Simulation summary

hexagonal Cd2SbI (P-6m2, #187) (under an applied pressure of 0.5 GPa) was studied in PBEsol+SOC, where its DOS at the Fermi level equals 0.370 states/eV per atom and its Fermi velocity averaged over the Fermi surface equals 6.107 10⁵ m/s.